polar o-phase (Pca21) HfO2 (100) film with 6 layers of metal ions and vacuum on both sides, clean (1×2) slab, [001] polar axis by r2SCAN+rVV10 (remark: not checked against measurements; the k-mesh can miss a band edge) => electron affinity (from the bulk band edge, mean of both faces) 3.04 eV
monoclinic ZrO2 (P21/c), osmium on the zirconium site, total spin moment of 2 μB in the 0 charge state and 1 μB in the -1 charge state by DD-r2SCAN (remark: the host also self-traps holes; such values missed their lab check) => vertical emission energy if radiative (hole capture at charge -1) 3.05 eV, vertical photoionization energy (hole release from charge 0) 4.81 eV